Calculated properties

When neutral N_i in Sc3In2Al3N8 in P2/m (32-site supercell) is calculated with vdW-DF2, the total spin moment ms of the cell is 0.909 Bohr magnetons and the largest on-site spin moment is 0.213 Bohr magnetons.

When neutral Ga_Ni in NiGaAlO4 in Imma (28-site supercell) is calculated with r²SCAN+rVV10 (remark: not the ground state; doubtful: the moment doesn't fit the electron count, so bands are partly filled on this k-mesh), the total spin moment ms of the cell is 5.292 Bohr magnetons and the largest on-site spin moment is 1.562 Bohr magnetons.

When neutral V_Sr in SrCaSSe in R3m (28-site supercell) is calculated with LDA (remark: doubtful: the moment doesn't fit the electron count, so bands are partly filled on this k-mesh), the total spin moment ms of the cell is 1.326 Bohr magnetons and the largest on-site spin moment is 0.141 Bohr magnetons.

We ran r2SCAN on Sb_Sn in Nb4SnSe8 in F-43m (1 out of 4) (remark: doubtful: the moment doesn't fit the electron count, so bands are partly filled on this k-mesh) and found that its total spin moment ms of the cell is 7.453 Bohr magnetons and its largest on-site spin moment is 0.342 Bohr magnetons.

When Al_Te (site 3 of 5) in In7Te10 in R32 (1 out of 20) is calculated with vdW-DF-cx, the total spin moment ms of the cell is 1 Bohr magnetons and the largest on-site spin moment is 0.530 Bohr magnetons.

When Pb_Ga in BaSrGa4O8 in Imm2 (1 out of 8) is calculated with r²SCAN+rVV10, the total spin moment ms of the cell is 1 Bohr magnetons and the largest on-site spin moment is 0.222 Bohr magnetons.

When Mn_Cr in Na3CrH6 in R-3 (1 out of 7) is calculated with PBEsol+SOC, the total spin moment ms of the cell is 20 Bohr magnetons, the largest on-site spin moment is 2.829 Bohr magnetons and the maximum on-site orbital magnetic moment (absolute value) is 0.015 Bohr magnetons.

When Sn_V in NaCaVO4 in Cmcm (1 out of 4) is calculated with r2SCAN (remark: doubtful: two programs disagree under PBEsol), the total spin moment ms of the cell is 1 Bohr magnetons and the largest on-site spin moment is 0.357 Bohr magnetons.

We ran mBEEF on W substituting for Ge in HfGeO4 in I41/a (1 in 4) and found that its total spin moment ms of the cell is 2 Bohr magnetons and its largest on-site spin moment is 1.477 Bohr magnetons.

When Nb_Si in strontium metasilicate (SrSiO3) in Pm-3m (7.14% Nb doping) is calculated with OFR2, the total spin moment ms of the cell is 0.999 Bohr magnetons and the largest on-site spin moment is 0.726 Bohr magnetons.

When Sn_In in InAl3P4 in P-4m2 (1 out of 4) is calculated with LAK (remark: doubtful), the total spin moment ms of the cell is 0.456 Bohr magnetons and the largest on-site spin moment is 0.083 Bohr magnetons.

When neutral V_Si in a sheet of AlPSiS (48-site supercell) is calculated with GAM, the total spin moment ms of the cell is 2 Bohr magnetons and the largest on-site spin moment is 0.178 Bohr magnetons.

We ran AM05 on Ag substituting for Zr in Ruddlesden-Popper Ba2ZrO4 in I4/mmm (1 in 5) and found that its total spin moment ms of the cell is 1 Bohr magnetons and its largest on-site spin moment is 0.318 Bohr magnetons.

When neutral V_Ag in Cs2LuAgCl6 in Fm-3m (40-site supercell) is calculated with RS-DDH, the total spin moment ms of the cell is 1 Bohr magnetons and the largest on-site spin moment is 0.176 Bohr magnetons.

When F substituting for O in Cs2RbOCl in Cmcm (1 in 6) is calculated with r²SCAN+D4 (remark: doubtful: the moment doesn't fit the electron count, so bands are partly filled on this k-mesh), the total spin moment ms of the cell is 0.747 Bohr magnetons and the largest on-site spin moment is 0.008 Bohr magnetons.

When Li_Mg in Mg2Pt9Ni in P4/mmm (1 out of 8) is calculated with r2SCAN (remark: doubtful), the total spin moment ms of the cell is 4.832 Bohr magnetons.

We ran SOGGA11 on Se_P in Cs2PtP2 in C2/c (1 out of 12) and found that its total spin moment ms of the cell is 1 Bohr magnetons and its largest on-site spin moment is 0.240 Bohr magnetons.

We ran HSE06 on neutral Ir_In (site 1 of 2) in IrIn8O8 in I4/mmm (34-site supercell) and found that its total spin moment ms of the cell is 0.000 Bohr magnetons and its largest on-site spin moment is 0.000 Bohr magnetons.

We ran r²SCAN+D4 on Hg substituting for In (site 3 of 8) in In8P3As5 in P3m1 (1 in 24) (remark: doubtful: the moment doesn't fit the electron count, so bands are partly filled on this k-mesh) and found that its total spin moment ms of the cell is 0.540 Bohr magnetons and its largest on-site spin moment is 0.041 Bohr magnetons.

When Lu_La in LiLa2FeO6 in R-3 (12.5% Lu doping) is calculated with LDA+U (remark: not the ground state), the total spin moment ms of the cell is 11.99 Bohr magnetons and the largest on-site spin moment is 2.735 Bohr magnetons.

When Pt_Ni in NiAg2CuO4 in P2/m (1 out of 4) is calculated with vdW-DF (remark: doubtful: the smearing may have much effect on the result), the total spin moment ms of the cell is 0.009 Bohr magnetons and the largest on-site spin moment is 0.004 Bohr magnetons.

When Al_Ta in Ba3SrTa2O9 in P-3m1 (1 out of 4) is calculated with BLYP, the total spin moment ms of the cell is 2.001 Bohr magnetons and the largest on-site spin moment is 0.510 Bohr magnetons.

We ran r²SCAN+rVV10 on Cd substituting for Mn in Ca2MnSbO6 in P21/m (1 in 4) (remark: not the ground state) and found that its total spin moment ms of the cell is 11 Bohr magnetons and its largest on-site spin moment is 3.416 Bohr magnetons.

We ran optB88-vdW+SOC on Mn_Ge in germanium disulphide (GeS2) in P42/nmc (1 out of 8) and found that its total spin moment ms of the cell is 3.007 Bohr magnetons, its largest on-site spin moment is 3.023 Bohr magnetons and its maximum on-site orbital magnetic moment (absolute value) is 0.012 Bohr magnetons.

We ran TASK on Al_Si in ZnTiSiO5 in Cc (1 out of 4) and found that its total spin moment ms of the cell is 1 Bohr magnetons and its largest on-site spin moment is 0.708 Bohr magnetons.

We ran r2SCAN on a neutral C vacancy in TlCrC2O6 in R-3 (30-atom cell) and found that its total spin moment ms of the cell is 5 Bohr magnetons and its largest on-site spin moment is 1.501 Bohr magnetons.

We ran PBEsol on neutral Se_i in NaCrSe2 in P-3m1 (36-site supercell) and found that its total spin moment ms of the cell is 27 Bohr magnetons and its largest on-site spin moment is 2.913 Bohr magnetons.

When neutral P_i in stillwellite-type lead borophosphate (24-site supercell) is calculated with r2SCAN, the total spin moment ms of the cell is 1 Bohr magnetons and the largest on-site spin moment is 0.143 Bohr magnetons.

We ran r²SCAN+rVV10 on a neutral In vacancy (site 1 of 4) in In4Ga3PAs6 in P1 (28-atom cell) (remark: doubtful: the moment doesn't fit the electron count, so bands are partly filled on this k-mesh) and found that its total spin moment ms of the cell is 1.206 Bohr magnetons and its largest on-site spin moment is 0.249 Bohr magnetons.

We ran EV93 on Au substituting for Ga (2-fold site) in FeGa3 in P42/mnm (8.33% Au) (remark: doubtful: the moment doesn't fit the electron count, so bands are partly filled on this k-mesh) and found that its total spin moment ms of the cell is 1.875 Bohr magnetons and its largest on-site spin moment is 1.198 Bohr magnetons.

When P_Sn in distrontium stannate (Sr2SnO4) in P42/ncm (1 out of 4) is calculated with HSE06 (remark: doubtful), the total spin moment ms of the cell is 0.500 Bohr magnetons and the largest on-site spin moment is 0.110 Bohr magnetons.

We ran r2SCAN on Ni_Fe in La2FeIn8 in P4/mmm (1 out of 4) (remark: not the ground state; doubtful) and found that its total spin moment ms of the cell is 7.522 Bohr magnetons.